r²SCAN run on diffusion of the pair of substitutional Ta and a vacancy on Ni sites along the Σ3 (111)[1-10] symmetric tilt grain boundary in CsCl-type NiAl (remark: not checked against measurements; the defect's lowest form includes an antisite, and might come apart) finished: defect formation energy at the boundary minus that of the same defect in bulk NiAl = -1.68 eV
r²SCAN run on diffusion of the Ni vacancy along the coincidence interface of NiAl(110) with O-terminated α-quartz SiO2(0001), matched at 15:8 surface cells, rotated by 30°, SiO2 strained by 2.9% and 0.8% (remark: this method missed its lab check; an idealized interface) finished: defect formation energy at the boundary minus that of the same defect in bulk NiAl = -1.12 eV
GGA-PBEsol run on diffusion of the interstitial C along the coincidence interface of NiAl(110) with Ru(0001), matched at 8:15 surface cells, rotated by 30°, Ru strained by -0.2% and -2.2% (remark: the same calculation in r2SCAN missed its lab check; an idealized interface) finished: defect formation energy at the boundary minus that of the same defect in bulk NiAl = -2.41 eV